Simulation summary

Ga₄Mg₂Y (C2/c, monoclinic) / HISS / D(E) averaged from about 0.4 eV below to about 0.4 eV above E_F 0.334 states/eV per atom
Ni₄PdPt₂ (R3m, rhombohedral), Al substituting for Ni (next to 9 Ni and 3 Pd), 6.25% Al / r²SCAN+rVV10 / D(E) averaged from about 0.4 eV below to about 0.4 eV above E_F 0.812 states/eV per atom / near-E_F spin polarization -54.63 % / net spin magnetisation per cell 14.35 μB / largest local magnetic moment (spin contribution) 1.062 μB
BaNPd (P4₂/mmc, tetragonal), C substituting for N, 1 in 8 / PBEsol / D(E) averaged from about 0.4 eV below to about 0.4 eV above E_F 0.395 states/eV per atom
BCo₂HfSi (I4mm, tetragonal) / HISS / D(E) averaged from about 0.4 eV below to about 0.4 eV above E_F 0.225 states/eV per atom